- a-InGaZnO4 (low density, 5.24 g/cc), O atom (bonded to 2 In and 1 Zn; 2.88 Å from the defect) at interstitial H (charge -1; as a hydroxyl; nearest metals Zn at 2.7 Å, In at 2.7 Å, Ga at 3.0 Å, Ga at 3.1 Å and In at 3.2 Å): DFT (r2SCAN) (remark: not checked against measurements; a learned potential made the glass; metals trap two of the electrons, and in HSE06 such forms are almost never as stable as charge +1; includes a lasting rearrangement of the glass; without the cell's charged background, about 0.2 eV higher per unit of positive charge; with the core hole its sign may differ) O 1s binding energy shift without final-state effects, relative to the O average in the defect-free film -0.49 eV, defect-induced initial-state shift in the O 1s binding energy of the same atom 0.10 eV